{"formula": "monoclinic InGa2Al2As5", "sg": "Cm", "case": "+2% axial strain in the [010] direction", "xc": "GGA-PBEsol", "average electron effective mass [m0]": 0.04}